With HSE06 + transition-state theory with r2SCAN prefactors, we obtain for O vacancy in a-InGaZnO$_{4}$ (quench rate 3 K/ps) (S8 (168-atom structural model)) (remark: a learned potential made the glass; not checked against measurements; corrected for the glass's own relaxation) a log10 defect diffusivity (cm²/s), 100 °C, E$_{F}$ at conduction band minimum, trapping at q = 0 of -23.7, a log10 defect diffusivity (cm²/s), 200 °C, E$_{F}$ at conduction band minimum, trapping at q = 0 of -19.0, a log10 defect diffusivity (cm²/s), 300 °C, E$_{F}$ at conduction band minimum, trapping at q = 0 of -16.0 and a log10 defect diffusivity (cm²/s), 400 °C, E$_{F}$ at conduction band minimum, trapping at q = 0 of -13.9. With PBEsol ΔSCF on r2SCAN+rVV10 geometries, we obtain for an O atom (bonded to C and Si, and to Si of the surface; O-C 1.43 Å, O-Si 1.85 Å, O-surface Si 1.87 Å) of intact adsorbed Si(nPr)(OMe)3 on dried amorphous SiO$_{2}$ substrate with exposed, strained silicon sites and 1.4 × 10¹⁴ free OH groups per cm² (adsorption density 0.69 nm⁻²) (remark: its lab check passed, but had no case like this; one small patch, and a learned potential made the glass; the surface is metastable, as it has a lower form) an O 1s core ionization energy (relative to the vacuum level of the surface with no adsorbate, calibrated using one experimental peak) of 539.07 eV and a ΔE$_{B}$(O 1s) relative to the substrate line of 0.90 eV. Calculations on the reaction O-[C3H9Si]* + Hf(NEtMe)4 → O-Hf(NEtMe)3* + [C3H9Si]NEtMe (Hf(NEtMe)4 = tetrakis(ethylmethylamido)hafnium) at a full inhibitor layer of (dimethylamino)trimethylsilane (bound by SiMe3(NMe2) + H* → SiC3H9* + C2H7N; 2.5 per nm²) on amorphous HfO$_{2}$ with 6.7 OH/nm² (1.19 nm² periodic slab model) with r2SCAN+rVV10 (remark: one patch of a glass that a learned potential made) yield a Bader partial charge on the reacting O atom in the transition-state structure of -1.39 e, a Bader partial charge on the reacting Si atom in the transition-state structure of 3.07 e, a Bader partial charge on the reacting Hf atom in the transition-state structure of 2.46 e and a Bader partial charge on the reacting N atom in the transition-state structure of -1.26 e. With transition-state theory on PBEsol with r2SCAN+rVV10's prefactor, we obtain for a single Mo adatom on a pseudomorphic Mo monolayer on Ru(0001) (remark: not checked against measurements; the added element's arrangement is assumed) a per-path rate constant for hopping in the lowest-barrier direction at 25 °C of 5.2e+06 s⁻¹, a per-path rate constant for hopping in the lowest-barrier direction at 100 °C of 7.3e+07 s⁻¹, a per-path rate constant for hopping in the lowest-barrier direction at 250 °C of 1.5e+09 s⁻¹ and a per-path rate constant for hopping in the lowest-barrier direction at 400 °C of 7.9e+09 s⁻¹.